Relaxed structures from a DFT study of O on N's site at the threading edge (a-type) dislocation in AlN (P63mc)

They can include metastable forms and reference structures, such as a clean host or a free molecule. Learned potentials proposed many of the starting structures, and made any amorphous part.

The host after the guest has left (340 Al and 340 N atoms), relaxed in r2SCAN:
680
Lattice="26.4386 0 -0.0002 1.6211 26.9622 -0.0001 0 0 9.9566" pbc="T T T"
Al 21.121 19.133 0.002
Al 18.121 19.415 0.002
Al 19.861 22.112 0.09
N 11.895 8.86 1.842
N 9.05 9.103 1.82
N 22.267 16.171 1.834
N 23.641 18.921 1.828
N 22.126 0.121 1.899
N 18.867 0.199 1.901
N 25.406 0.19 1.898
N 2.279 0.342 1.896
N 15.537 0.41 1.898
N 5.596 0.504 1.896
N 12.216 0.616 1.9
N 8.917 0.699 1.904
N 20.532 2.813 1.894
N 23.744 2.795 1.895
N 0.547 2.873 1.896
N 17.294 2.921 1.897
N 3.829 3.019 1.899
N 13.991 3.122 1.898
N 7.162 3.222 1.893
N 10.62 3.365 1.908
N 19.008 5.532 1.891
N 22.161 5.468 1.889
N 25.313 5.487 1.89
N 2.038 5.592 1.892
N 15.83 5.679 1.895
N 5.212 5.768 1.885
N 12.605 5.927 1.901
N 9.423 6.427 1.888
N 20.686 8.194 1.881
N 23.732 8.161 1.882
N 26.78 8.229 1.883
N 17.671 8.325 1.881
N 3.359 8.389 1.885
N 14.722 8.54 1.876
N 6.318 8.582 1.877
N 22.235 10.869 1.873
N 25.222 10.889 1.873
N 1.741 11.05 1.878
N 19.268 10.987 1.875
N 16.353 11.218 1.878
N 4.67 11.261 1.878
N 13.463 11.466 1.867
N 7.522 11.587 1.861
N 10.543 11.666 1.852
N 23.729 13.539 1.861
N 20.776 13.62 1.866
N 26.654 13.702 1.87
N 3.126 13.936 1.878
N 17.889 13.905 1.879
N 14.973 14.118 1.875
N 6.028 14.187 1.873
N 9.018 14.307 1.869
N 12.029 14.288 1.869
N 25.147 16.323 1.855
N 1.586 16.602 1.875
N 19.431 16.587 1.881
N 4.51 16.823 1.877
N 16.493 16.786 1.879
N 13.532 16.939 1.877
N 7.498 16.96 1.876
N 10.52 16.999 1.876
N 21.089 19.221 1.877
N 26.398 19.251 1.87
N 2.892 19.449 1.878
N 18.106 19.433 1.88
N 5.915 19.594 1.881
N 15.105 19.585 1.883
N 8.982 19.67 1.882
N 12.055 19.668 1.883
N 24.018 21.732 1.901
N 19.99 21.999 1.868
N 27.349 21.977 1.892
N 4.146 22.151 1.89
N 16.851 22.17 1.892
N 7.35 22.285 1.89
N 10.526 22.338 1.89
N 13.687 22.301 1.891
N 22.094 24.4 1.91
N 25.444 24.459 1.903
N 2.347 24.645 1.896
N 18.704 24.686 1.9
N 5.645 24.811 1.894
N 15.405 24.872 1.897
N 8.92 24.958 1.896
N 12.153 24.985 1.897
Al 22.662 20.427 2.44
Al 22.132 1.932 2.475
Al 18.896 2.009 2.475
Al 25.378 1.99 2.477
Al 2.216 2.128 2.479
Al 15.601 2.205 2.475
Al 5.515 2.276 2.484
Al 12.265 2.427 2.474
Al 8.919 2.525 2.478
Al 20.569 4.613 2.477
Al 23.739 4.594 2.478
Al 0.48 4.667 2.48
Al 17.384 4.721 2.477
Al 3.658 4.803 2.486
Al 14.15 4.916 2.475
Al 10.817 5.192 2.47
Al 19.135 7.328 2.48
Al 22.198 7.262 2.479
Al 25.274 7.281 2.48
Al 1.9 7.386 2.484
Al 16.113 7.473 2.481
Al 4.921 7.552 2.492
Al 13.162 7.692 2.478
Al 7.912 7.824 2.494
Al 10.389 8.039 2.455
Al 23.733 9.947 2.478
Al 20.719 9.982 2.478
Al 26.743 10.019 2.48
Al 17.742 10.121 2.479
Al 3.273 10.185 2.481
Al 14.821 10.342 2.474
Al 6.213 10.401 2.474
Al 11.939 10.618 2.471
Al 9.054 10.788 2.47
Al 22.232 12.643 2.474
Al 25.23 12.664 2.476
Al 1.736 12.84 2.477
Al 19.26 12.772 2.477
Al 16.362 13.021 2.475
Al 4.656 13.064 2.475
Al 13.453 13.245 2.475
Al 7.55 13.34 2.478
Al 10.523 13.41 2.477
Al 23.74 15.291 2.47
Al 20.748 15.386 2.474
Al 26.659 15.48 2.473
Al 3.116 15.735 2.475
Al 17.896 15.711 2.476
Al 14.97 15.906 2.477
Al 6.038 15.963 2.478
Al 9.018 16.076 2.478
Al 12.013 16.057 2.478
Al 22.262 17.883 2.45
Al 25.101 18.083 2.463
Al 1.491 18.395 2.475
Al 19.532 18.411 2.473
Al 4.443 18.608 2.476
Al 16.565 18.576 2.478
Al 7.467 18.74 2.476
Al 13.559 18.72 2.477
Al 10.518 18.778 2.477
Al 25.814 20.977 2.456
Al 2.592 21.215 2.467
Al 18.411 21.206 2.456
Al 5.785 21.374 2.471
Al 15.234 21.369 2.472
Al 8.95 21.454 2.474
Al 12.095 21.453 2.475
Al 23.8 23.541 2.468
Al 20.33 23.701 2.461
Al 27.172 23.753 2.47
Al 4.039 23.929 2.472
Al 17.007 23.957 2.468
Al 7.312 24.072 2.473
Al 10.539 24.129 2.474
Al 13.752 24.093 2.473
Al 22.106 26.239 2.472
Al 25.401 26.27 2.473
Al 2.279 26.431 2.475
Al 18.777 26.469 2.472
Al 5.591 26.594 2.476
Al 15.457 26.669 2.473
Al 8.913 26.757 2.474
Al 12.172 26.79 2.473
Al 6.7 4.874 2.578
N 10.437 8.006 4.316
N 11.939 10.601 4.345
N 9.06 10.766 4.324
N 10.518 13.394 4.35
N 23.745 15.266 4.342
N 22.244 17.834 4.311
N 25.093 18.061 4.331
N 22.133 1.948 4.385
N 18.894 2.028 4.386
N 25.38 2.011 4.384
N 2.218 2.156 4.385
N 15.601 2.23 4.386
N 5.526 2.317 4.389
N 12.262 2.453 4.393
N 8.913 2.556 4.399
N 20.571 4.621 4.379
N 23.741 4.604 4.379
N 0.48 4.679 4.38
N 17.389 4.73 4.38
N 3.666 4.822 4.381
N 14.161 4.926 4.382
N 6.823 4.983 4.36
N 10.831 5.198 4.39
N 19.141 7.321 4.37
N 22.2 7.259 4.371
N 25.275 7.28 4.372
N 1.897 7.379 4.372
N 4.905 7.536 4.369
N 16.129 7.456 4.367
N 7.881 7.734 4.365
N 13.197 7.665 4.359
N 23.735 9.938 4.365
N 20.714 9.97 4.366
N 26.751 10.006 4.366
N 17.733 10.1 4.366
N 3.28 10.168 4.368
N 14.815 10.318 4.365
N 6.22 10.371 4.369
N 22.227 12.628 4.358
N 25.24 12.647 4.358
N 19.24 12.748 4.362
N 1.75 12.82 4.364
N 4.671 13.041 4.368
N 16.347 12.997 4.367
N 13.44 13.227 4.36
N 7.563 13.32 4.354
N 20.724 15.354 4.351
N 26.669 15.461 4.356
N 3.127 15.714 4.367
N 17.882 15.687 4.368
N 6.049 15.948 4.364
N 14.959 15.89 4.367
N 12.006 16.046 4.362
N 9.02 16.066 4.362
N 1.482 18.376 4.365
N 19.519 18.382 4.367
N 4.441 18.599 4.37
N 16.564 18.565 4.374
N 7.467 18.737 4.371
N 13.558 18.714 4.372
N 10.517 18.776 4.371
N 22.624 20.499 4.378
N 25.789 20.986 4.39
N 2.579 21.223 4.384
N 18.387 21.206 4.372
N 5.781 21.384 4.381
N 15.236 21.373 4.381
N 8.95 21.463 4.379
N 12.097 21.459 4.379
N 23.793 23.564 4.398
N 20.331 23.76 4.381
N 27.167 23.778 4.387
N 4.037 23.954 4.384
N 17.007 23.978 4.389
N 7.314 24.094 4.384
N 10.541 24.145 4.383
N 13.753 24.11 4.385
N 22.103 26.259 4.393
N 25.401 26.294 4.389
N 2.28 26.461 4.385
N 18.775 26.502 4.386
N 5.593 26.625 4.386
N 15.454 26.695 4.389
N 8.915 26.785 4.389
N 12.17 26.813 4.389
Al 5.233 5.77 4.946
Al 12.628 5.936 4.944
Al 9.458 6.5 4.927
Al 9.066 9.054 4.939
Al 23.592 18.889 4.944
Al 22.127 0.143 4.962
Al 18.864 0.226 4.963
Al 25.408 0.216 4.963
Al 2.279 0.371 4.964
Al 15.533 0.441 4.964
Al 5.596 0.537 4.963
Al 12.214 0.641 4.962
Al 8.919 0.719 4.961
Al 20.533 2.83 4.963
Al 23.746 2.812 4.963
Al 0.547 2.894 4.963
Al 17.295 2.942 4.961
Al 3.827 3.043 4.958
Al 13.994 3.145 4.959
Al 7.158 3.278 4.952
Al 10.624 3.389 4.957
Al 19.013 5.538 4.961
Al 22.163 5.475 4.963
Al 25.312 5.496 4.963
Al 2.035 5.6 4.962
Al 15.841 5.685 4.956
Al 20.686 8.189 4.966
Al 23.733 8.159 4.966
Al 26.781 8.226 4.967
Al 17.673 8.313 4.965
Al 3.359 8.381 4.968
Al 14.73 8.519 4.963
Al 6.33 8.553 4.962
Al 11.902 8.837 4.952
Al 22.232 10.858 4.967
Al 25.228 10.879 4.968
Al 1.751 11.035 4.967
Al 19.257 10.97 4.967
Al 4.683 11.239 4.965
Al 16.341 11.195 4.964
Al 13.451 11.446 4.962
Al 7.544 11.556 4.963
Al 10.537 11.641 4.959
Al 23.732 13.524 4.966
Al 20.761 13.599 4.967
Al 26.665 13.685 4.965
Al 3.141 13.914 4.965
Al 17.873 13.88 4.963
Al 14.957 14.097 4.965
Al 6.046 14.165 4.967
Al 9.022 14.292 4.963
Al 12.018 14.271 4.964
Al 22.259 16.149 4.959
Al 25.145 16.306 4.961
Al 1.591 16.58 4.965
Al 19.423 16.555 4.962
Al 4.518 16.805 4.969
Al 16.485 16.766 4.969
Al 7.502 16.949 4.968
Al 13.524 16.924 4.969
Al 10.518 16.989 4.967
Al 21.121 19.133 4.98
Al 26.361 19.224 4.968
Al 2.874 19.436 4.971
Al 18.121 19.415 4.98
Al 5.909 19.59 4.97
Al 15.108 19.575 4.972
Al 8.981 19.669 4.968
Al 12.056 19.664 4.969
Al 24.002 21.736 4.96
Al 27.336 21.988 4.965
Al 4.139 22.165 4.967
Al 16.842 22.185 4.974
Al 7.349 22.296 4.967
Al 10.526 22.347 4.967
Al 13.687 22.309 4.968
Al 22.098 24.43 4.967
Al 25.445 24.485 4.964
Al 2.345 24.671 4.966
Al 18.691 24.725 4.973
Al 5.645 24.837 4.966
Al 15.402 24.895 4.967
Al 8.923 24.977 4.965
Al 12.153 25.002 4.965
Al 19.861 22.112 5.068
N 11.895 8.86 6.82
N 9.05 9.103 6.799
N 13.463 11.466 6.845
N 7.522 11.587 6.839
N 10.543 11.666 6.831
N 23.729 13.539 6.839
N 20.776 13.62 6.844
N 26.654 13.702 6.849
N 9.018 14.307 6.847
N 12.029 14.288 6.847
N 22.267 16.171 6.813
N 25.147 16.323 6.834
N 23.641 18.921 6.806
N 26.398 19.251 6.848
N 19.99 21.999 6.846
N 22.126 0.121 6.878
N 18.867 0.199 6.879
N 25.406 0.19 6.877
N 2.279 0.342 6.875
N 15.537 0.41 6.876
N 5.596 0.504 6.874
N 12.216 0.616 6.879
N 8.917 0.699 6.882
N 20.532 2.813 6.873
N 23.744 2.795 6.873
N 0.547 2.873 6.874
N 17.294 2.921 6.875
N 3.829 3.019 6.877
N 13.991 3.122 6.877
N 7.162 3.222 6.871
N 10.62 3.365 6.886
N 19.008 5.532 6.869
N 22.161 5.467 6.868
N 25.313 5.487 6.869
N 2.038 5.592 6.871
N 15.83 5.679 6.873
N 5.212 5.768 6.863
N 12.605 5.927 6.879
N 9.423 6.427 6.867
N 20.686 8.194 6.86
N 23.732 8.161 6.86
N 26.78 8.229 6.861
N 17.671 8.325 6.859
N 3.359 8.389 6.863
N 14.722 8.54 6.854
N 6.318 8.582 6.855
N 22.235 10.869 6.851
N 25.222 10.889 6.852
N 1.741 11.05 6.856
N 19.268 10.987 6.854
N 16.353 11.218 6.856
N 4.67 11.261 6.857
N 3.126 13.936 6.856
N 17.889 13.904 6.858
N 14.973 14.118 6.853
N 6.028 14.187 6.851
N 1.586 16.602 6.854
N 19.431 16.586 6.859
N 4.51 16.823 6.855
N 16.493 16.786 6.857
N 13.532 16.939 6.855
N 7.498 16.96 6.855
N 10.52 16.999 6.854
N 21.089 19.221 6.855
N 2.892 19.449 6.856
N 18.106 19.433 6.859
N 5.915 19.594 6.859
N 15.105 19.585 6.862
N 8.982 19.67 6.86
N 12.055 19.668 6.861
N 24.018 21.732 6.88
N 27.349 21.977 6.871
N 4.146 22.151 6.868
N 16.851 22.17 6.871
N 7.35 22.285 6.868
N 10.526 22.338 6.868
N 13.687 22.301 6.869
N 22.094 24.4 6.888
N 25.444 24.459 6.882
N 2.347 24.645 6.874
N 18.704 24.686 6.878
N 5.645 24.811 6.872
N 15.405 24.872 6.875
N 8.92 24.958 6.874
N 12.153 24.985 6.875
Al 10.817 5.192 7.448
Al 10.389 8.039 7.433
Al 11.939 10.618 7.449
Al 9.054 10.788 7.448
Al 23.74 15.291 7.448
Al 22.262 17.883 7.429
Al 25.101 18.083 7.442
Al 22.662 20.427 7.418
Al 25.814 20.977 7.434
Al 2.592 21.215 7.445
Al 18.411 21.207 7.434
Al 5.785 21.374 7.45
Al 23.8 23.541 7.446
Al 20.33 23.702 7.44
Al 27.172 23.753 7.449
Al 17.007 23.957 7.446
Al 22.132 1.932 7.453
Al 18.896 2.009 7.453
Al 25.378 1.99 7.455
Al 2.216 2.128 7.457
Al 15.601 2.205 7.454
Al 5.515 2.276 7.463
Al 12.265 2.427 7.453
Al 8.919 2.525 7.456
Al 20.569 4.613 7.455
Al 23.739 4.594 7.456
Al 0.48 4.667 7.459
Al 17.384 4.721 7.455
Al 3.658 4.803 7.465
Al 14.15 4.916 7.453
Al 19.135 7.328 7.458
Al 22.198 7.262 7.457
Al 25.274 7.281 7.459
Al 1.9 7.386 7.463
Al 16.113 7.473 7.459
Al 4.921 7.552 7.471
Al 13.162 7.692 7.456
Al 7.912 7.824 7.472
Al 23.733 9.947 7.456
Al 20.719 9.982 7.456
Al 26.743 10.019 7.458
Al 17.742 10.121 7.457
Al 3.273 10.185 7.46
Al 14.821 10.342 7.453
Al 6.213 10.401 7.452
Al 22.232 12.643 7.452
Al 25.23 12.664 7.454
Al 1.736 12.84 7.455
Al 19.26 12.772 7.455
Al 16.362 13.021 7.454
Al 4.656 13.064 7.453
Al 13.453 13.245 7.453
Al 7.55 13.34 7.457
Al 10.523 13.41 7.455
Al 20.748 15.386 7.452
Al 26.659 15.48 7.451
Al 3.116 15.735 7.454
Al 17.896 15.711 7.454
Al 14.97 15.906 7.456
Al 6.038 15.963 7.457
Al 9.018 16.076 7.456
Al 12.013 16.057 7.456
Al 1.491 18.395 7.453
Al 19.532 18.411 7.451
Al 4.443 18.608 7.455
Al 16.565 18.576 7.457
Al 7.467 18.74 7.455
Al 13.559 18.72 7.456
Al 10.518 18.778 7.455
Al 15.234 21.369 7.45
Al 8.95 21.454 7.452
Al 12.095 21.453 7.453
Al 4.039 23.929 7.451
Al 7.312 24.072 7.451
Al 10.539 24.129 7.452
Al 13.752 24.093 7.451
Al 22.106 26.239 7.45
Al 25.401 26.27 7.451
Al 2.279 26.431 7.454
Al 18.777 26.469 7.451
Al 5.591 26.594 7.455
Al 15.457 26.669 7.451
Al 8.913 26.757 7.453
Al 12.172 26.79 7.451
Al 6.7 4.874 7.556
N 6.823 4.983 9.338
N 19.141 7.321 9.349
N 22.2 7.259 9.35
N 4.905 7.536 9.347
N 16.129 7.456 9.345
N 7.881 7.734 9.344
N 13.197 7.665 9.337
N 10.437 8.006 9.294
N 23.735 9.938 9.344
N 20.714 9.97 9.344
N 26.751 10.006 9.345
N 17.733 10.1 9.344
N 3.28 10.168 9.346
N 14.815 10.318 9.343
N 6.22 10.371 9.347
N 11.939 10.601 9.323
N 9.06 10.766 9.302
N 22.227 12.628 9.336
N 25.24 12.647 9.336
N 19.24 12.748 9.34
N 1.75 12.82 9.342
N 4.671 13.041 9.346
N 16.347 12.997 9.345
N 13.44 13.227 9.338
N 7.563 13.32 9.333
N 10.518 13.394 9.328
N 23.745 15.266 9.32
N 20.724 15.354 9.329
N 26.669 15.461 9.334
N 3.127 15.714 9.345
N 17.882 15.687 9.346
N 6.049 15.948 9.343
N 14.959 15.89 9.345
N 12.006 16.046 9.341
N 9.02 16.066 9.34
N 22.244 17.834 9.289
N 25.093 18.061 9.309
N 1.482 18.376 9.343
N 19.519 18.382 9.346
N 4.441 18.599 9.349
N 7.467 18.737 9.349
N 13.558 18.714 9.35
N 10.517 18.776 9.349
N 22.133 1.948 9.364
N 18.894 2.028 9.364
N 25.38 2.011 9.362
N 2.218 2.156 9.363
N 15.601 2.23 9.364
N 5.526 2.317 9.367
N 12.262 2.453 9.371
N 8.913 2.556 9.377
N 20.571 4.621 9.358
N 23.741 4.604 9.357
N 0.48 4.679 9.358
N 17.389 4.73 9.358
N 3.666 4.822 9.36
N 14.161 4.926 9.36
N 10.831 5.198 9.368
N 25.275 7.28 9.35
N 1.897 7.379 9.351
N 16.564 18.565 9.352
N 22.624 20.499 9.356
N 25.789 20.986 9.369
N 2.579 21.223 9.362
N 18.387 21.206 9.351
N 5.781 21.384 9.359
N 15.236 21.373 9.359
N 8.95 21.463 9.357
N 12.097 21.459 9.357
N 23.793 23.564 9.376
N 20.331 23.76 9.359
N 27.167 23.778 9.365
N 4.037 23.954 9.363
N 17.007 23.978 9.367
N 7.314 24.094 9.363
N 10.541 24.145 9.362
N 13.753 24.11 9.364
N 22.103 26.259 9.371
N 25.401 26.294 9.367
N 2.28 26.461 9.364
N 18.775 26.502 9.364
N 5.593 26.625 9.364
N 15.454 26.695 9.367
N 8.915 26.785 9.367
N 12.17 26.813 9.367
Al 22.127 0.143 9.941
Al 18.864 0.226 9.941
Al 25.408 0.216 9.941
Al 2.279 0.371 9.942
Al 15.533 0.441 9.943
Al 5.596 0.537 9.941
Al 12.214 0.641 9.94
Al 8.919 0.719 9.94
Al 20.533 2.83 9.941
Al 23.746 2.812 9.941
Al 0.547 2.894 9.941
Al 17.295 2.942 9.939
Al 3.827 3.043 9.937
Al 13.994 3.145 9.937
Al 7.158 3.278 9.93
Al 10.624 3.389 9.935
Al 19.013 5.538 9.939
Al 22.163 5.475 9.942
Al 25.312 5.496 9.942
Al 2.035 5.6 9.94
Al 15.841 5.685 9.934
Al 5.233 5.77 9.924
Al 12.628 5.936 9.923
Al 9.458 6.5 9.905
Al 20.686 8.189 9.944
Al 23.733 8.159 9.944
Al 26.781 8.226 9.945
Al 17.673 8.313 9.944
Al 3.359 8.381 9.946
Al 14.73 8.519 9.942
Al 6.33 8.553 9.94
Al 11.902 8.837 9.93
Al 9.066 9.054 9.918
Al 22.232 10.858 9.946
Al 25.228 10.879 9.946
Al 1.751 11.035 9.945
Al 19.257 10.97 9.945
Al 4.683 11.239 9.944
Al 16.341 11.195 9.942
Al 13.451 11.446 9.94
Al 7.544 11.556 9.941
Al 10.537 11.641 9.937
Al 23.732 13.524 9.945
Al 20.761 13.599 9.946
Al 26.665 13.685 9.943
Al 3.141 13.914 9.944
Al 17.873 13.88 9.942
Al 14.957 14.097 9.944
Al 6.046 14.165 9.945
Al 9.022 14.292 9.941
Al 12.018 14.271 9.943
Al 22.259 16.149 9.937
Al 25.145 16.306 9.939
Al 1.591 16.58 9.943
Al 19.423 16.555 9.94
Al 4.518 16.805 9.947
Al 16.485 16.766 9.948
Al 7.502 16.949 9.946
Al 13.524 16.924 9.947
Al 10.518 16.989 9.945
Al 23.592 18.889 9.922
Al 26.361 19.224 9.946
Al 2.874 19.436 9.95
Al 5.909 19.59 9.948
Al 8.981 19.669 9.947
Al 12.056 19.664 9.947
Al 24.002 21.736 9.938
Al 27.336 21.988 9.943
Al 4.139 22.165 9.946
Al 7.349 22.296 9.945
Al 10.526 22.346 9.945
Al 13.687 22.309 9.947
Al 22.098 24.43 9.946
Al 25.445 24.485 9.942
Al 2.345 24.671 9.944
Al 5.645 24.837 9.944
Al 15.402 24.895 9.945
Al 8.923 24.977 9.943
Al 12.153 25.002 9.943
Al 15.108 19.575 9.951
Al 16.842 22.185 9.952
Al 18.691 24.725 9.951
